Calculated properties

We ran PBEsol on interstitial O at the (8 -9 1 12)/(3 2 -5 -18) asymmetric grain boundary (64°) of hcp Ru (site ranked 47 of 159 from the most stable by a learned potential, 0.8 solute atoms per nm²) (remark: not checked against measurements) and found that its segregation energy relative to the most stable bulk Ru site (negative = bound) is -1.66 eV.